Calculated properties

Ge-doped layered hexagonal Zn0.67Mg0.33O with charge-compensating cation vacancies (Ge on 4.17%, vacancies on 4.17% of cation sites), layers held flat, fully relaxed, single Zn28Mg16Ge2O48 SQS by r2SCAN+rVV10 => Q_Bader(Zn), mean 1.30 e, Q_Bader(Mg), mean 1.74 e, Q_Bader(Ge), mean 2.46 e, Q_Bader(O), mean -1.44 e
layered hexagonal ZnO doped with 25 cat% Ca, held flat, wz (0001) in-plane lattice, ε∥ = 0%, 1 SQS, Zn36Ca12O48 by r2SCAN+rVV10 => Q_Bader(Zn), mean 1.28 e, Q_Bader(Ca), mean 1.52 e, Q_Bader(O), mean -1.34 e
cation-deficient rocksalt ZnO with 8.33% Sc and 4.17% compensating vacancies on the cation sublattice, fully relaxed, single Zn42Sc4O48 SQS by r2SCAN+rVV10 => Q_Bader(Zn), mean 1.33 e, Q_Bader(Sc), mean 2.07 e, Q_Bader(O), mean -1.34 e
zb-ZnO:La with La on 8.33% of cation sites and compensating cation vacancies on 4.17%, fully relaxed, single Zn42La4O48 SQS by r2SCAN+rVV10 => Q_Bader(Zn), mean 1.27 e, Q_Bader(La), mean 2.11 e, Q_Bader(O), mean -1.29 e